We ran r2SCAN on AlAu6Cu5 [P2/m] and found that its states at the Fermi level per eV per atom of its element (Cu 3d) is 0.10, its states at the Fermi level per eV per atom of its element (Au 5d) is 0.085 and its states at the Fermi level per eV per atom of its element (Al 3p) is 0.41.
When Ir9La2Y [R-3m] is calculated with r2SCAN (remark: metallic, and in good metals electrons carry most of the heat), the bulk over shear modulus is 3.80, the longitudinal sound speed is 4.17 km/s, the transverse sound speed is 1.84 km/s, the mean sound speed is 2.08 km/s, the Debye temperature is 235 K and the minimum lattice thermal conductivity is 0.63 W/(m K).
We ran r2SCAN on Tm2Mo2C3 [C2/m] and found that its states at the Fermi level is 0.33 per eV per atom.
We ran r²SCAN+rVV10 on the 121Sb Mössbauer spectrum of BaCuSb3 [Cmcm] and found that its mean isomer shift against InSb is -1.65 mm/s.
When BiO4Y [P21/c] is calculated with r2SCAN, the field gradient Vzz (Y) is 5.04 ×10²¹ V/m², the field gradient's asymmetry (Y) is 0.81, the field gradient Vzz (Bi) is 12.5 ×10²¹ V/m², the field gradient's asymmetry (Bi) is 0.43, the quadrupole coupling size (Bi) is 127 MHz and the highest NQR line (Bi) is 20.9 MHz.
We ran r2SCAN on BiS2SeY4 [P2/m] and found that its interband ε2 (3 eV) is 7.0 and its interband ε2 (5 eV) is 6.3.
We ran r2SCAN on C14 Fe2Ta and found that its electrons per atom (filled shells, Ta 5d) is 4.1, its band centre from the Fermi level (filled shells, Ta 5d) is -2.54 eV, its electrons per atom (filled shells, Fe 3d) is 6.7 and its band centre from the Fermi level (filled shells, Fe 3d) is -2.74 eV.
We ran r²SCAN+U on CCoNaO7P [P21] and found that its field gradient Vzz (Na) is -1.12 ×10²¹ V/m², its field gradient's asymmetry (Na) is 0.56, its quadrupole coupling size (Na) is 2.81 MHz, its highest NQR line (Na) is 1.47 MHz, its field gradient Vzz (Co) is -14.6 ×10²¹ V/m² and its field gradient's asymmetry (Co) is 0.38.
When CuPd3S [P21] is calculated with r2SCAN, the field gradient Vzz (Cu) is 2.25 ×10²¹ V/m², the field gradient's asymmetry (Cu) is 0.69, the quadrupole coupling size (Cu) is 11.9 MHz, the highest NQR line (Cu) is 6.43 MHz, the field gradient Vzz (S) is -4.52 ×10²¹ V/m² and the field gradient's asymmetry (S) is 0.52.
When AgFeNi6 [P4/mmm] is calculated with r2SCAN, the absorption of a small sphere in water (400 to 700 nm) is 15 μm²/μm³ and the absorption of a small sphere in water (700 to 1350 nm) is 3.5 μm²/μm³.
We ran r²SCAN+rVV10 on SrSe2 [I4/mcm] and found that its electron mass (in the ab plane) is 0.33 m_e and its electron mass (along c) is 1.7 m_e.
We ran r2SCAN on Mn3Mo4 [P6/mmm] and found that its field gradient Vzz (Mn) is -1.89 ×10²¹ V/m², its field gradient's asymmetry (Mn) is 0.37, its quadrupole coupling size (Mn) is 15.1 MHz and its highest NQR line (Mn) is 4.40 MHz.
When Ca2CuSb3Zn2 [P63/mmc] is calculated with HSE06, the computed least direct gap is 0.31 eV, the computed band gap with spin-orbit coupling is 0.10 eV and the computed least direct gap with spin-orbit coupling is 0.10 eV.
We ran r2SCAN on CuLa2O6Pt [P21/c] (remark: elastically unstable) and found that its elastic constant (C44) is 69.3 GPa, its elastic constant (C55) is 54.1 GPa, its elastic constant (C66) is -28.8 GPa, its elastic constant (C15) is -11.0 GPa, its elastic constant (C25) is 3.2 GPa and its elastic constant (C35) is 7.5 GPa.
When C7H4N2O2Se [P21] is calculated with r²SCAN+rVV10, the bulk modulus is 15 GPa.
When C16H14Ag2CuN6 [C2/c] is calculated with r²SCAN+rVV10, the electron density of states mass is 11 m_e, the effective density of conduction states at 300 K is 8.8e+20 per cm³, the distance to the next conduction band of its spin is 0.00 eV, the distance to the conduction bottom of the other spin is 1.63 eV, the hole mass is 1.1 m_e and the hole density of states mass is 3.7 m_e.
When AuMnNi [Cmcm] is calculated with r2SCAN, the magnetic moment is 0.0 μB per atom.
When Al8Mg3Y [P3m1] is calculated with r2SCAN, the formation energy is -0.2 eV per atom.
We ran r²SCAN+rVV10 on BiCa2Sb2 [P4/mbm] and found that its electrons per atom (filled shells, Bi 6s) is 1.9, its band centre from the Fermi level (filled shells, Bi 6s) is -10.70 eV, its electrons per atom (filled shells, Bi 6p) is 3.3, its band centre from the Fermi level (filled shells, Bi 6p) is -2.52 eV, its electrons per atom (filled shells, Sb 5s) is 1.8 and its band centre from the Fermi level (filled shells, Sb 5s) is -8.65 eV.
We ran r²SCAN+U on Ag2Cl8Mn3 [R-3m] and found that its volume is 24 Å³ per atom.
We ran r²SCAN+U+rVV10 on CrBr2·2H2O [C2/m] and found that its nearest neighbours (O–H) is 0.98 Å, its nearest neighbours (Cr–O) is 2.02 Å and its nearest neighbours (H–Br) is 2.31 Å.
When low-cristobalite AlPO4 [C2221] is calculated with r2SCAN, the bulk over shear modulus is 0.40, the longitudinal sound speed is 4.82 km/s, the transverse sound speed is 3.66 km/s, the mean sound speed is 3.92 km/s, the Debye temperature is 477 K and the minimum lattice thermal conductivity is 1.1 W/(m K). When AlPO4 (α-quartz type, P3121) is measured, the longitudinal speed of sound is 5.29 km/s (298 K, Hill average from single-crystal constants, ultrasonic pulse), the transverse speed of sound is 3.55 km/s (298 K, Hill average from single-crystal constants, ultrasonic pulse) and the Debye temperature is 492.5 K (298 K, from elastic constants, ultrasonic pulse).
We ran r²SCAN+rVV10 shifted to the HSE06 gap on C22H27Cl2NSn [C2] and found that its refractive index at long wavelengths is 1.75, its electronic permittivity is 3.07, its refractive index at 589 nm is 1.79, its birefringence at long wavelengths is 0.017, its birefringence at 589 nm is 0.021 and its Abbe number is 27.
When BiDyNa2Se4 [P2/m] is calculated with r²SCAN+rVV10 shifted to the HSE06 gap (remark: 4f levels left out), the computed onset above band gap is 0.39 eV, the onset of direct absorption at 10 per μm is 3.11 eV, the direct absorption at 589 nm is 0.00 per μm and the efficiency of an ideal solar cell 0.5 μm thick by direct absorption is 8.8 %.